DFT results

According to DFT-PBEsol, CsRbBr2F2(110) surface (I4mm, tetragonal) (11.8 Å thick) has a valence band maximum below the vacuum level of 5.7 eV.
At the DFT-HSE06 level, the (11-20) surface of HgZn2S3 (R3m) (7.8 Å film) shows a valence band maximum below the vacuum level of 6.6 eV.
At the vdW-DF3-opt1 level, KAsF6(010) surface (C2/m, monoclinic) (11.5 Å thick) shows a valence band maximum below the vacuum level of 9.7 eV.
At the DFT-HSE06 level, KLaS2(11-20) surface (R-3m, rhombohedral) (8.5 Å thick) shows a valence band maximum below the vacuum level of 5.1 eV.
According to DFT-HSE06, Ca3N2(11-20) surface (P-3m1, trigonal) (9.6 Å thick) has a valence band maximum below the vacuum level of 3.2 eV.
According to HISS+SOC, Ga3B2NP4(11-20) surface (R3m, rhombohedral) (5.2 Å thick) has a valence band maximum below the vacuum level of 6.0 eV.
According to HISS, a thin film exposing the (001) face of CsHg2GaSe4 (thickness ≈ 9 Å, indices referred to the ordered cell) has a valence band maximum below the vacuum level of 6.5 eV.
At the HSE06+D3 level, a freestanding sheet of TiSn2S6 (P-31m, trigonal) (layer count 1) shows a valence band maximum below the vacuum level of 7.4 eV.
At the DFT-HSE06 level, the (010) surface of GaAl4P4As (Imm2) (9.7 Å film) shows a valence band maximum below the vacuum level of 5.8 eV.
According to N12, a sheet of In4Se3S (Pm) (1 layer) (remark: doubtful) has a valence band maximum below the vacuum level of 5.8 eV.
According to DFT-r2SCAN, Ag2CdSiSeTe3(010) surface (Cm, monoclinic) (17.5 Å thick) has a valence band maximum below the vacuum level of 5.4 eV.
According to DFT-PBEsol, Tl2PtCl4Br2(101) surface (I4/mmm, tetragonal) (11.4 Å thick) has a valence band maximum below the vacuum level of 6.5 eV.
At the DFT-r2SCAN level, LuNbO4(110) surface (C2/m, monoclinic) (11.3 Å thick) shows a valence band maximum below the vacuum level of 6.9 eV.
At the DFT-PBEsol level, Tl2ReCl2Br4(110) surface (C2/m, monoclinic) (23.0 Å thick) (remark: not the ground state) shows a valence band maximum below the vacuum level of 5.4 eV.
According to HLE17, the (100) surface of SrTcO3 (C2/m) (6.1 Å film) has a valence band maximum below the vacuum level of 4.8 eV.
According to DFT-r2SCAN, SrS3(100) surface (Aea2, orthorhombic) (16.9 Å thick) has a valence band maximum below the vacuum level of 4.6 eV.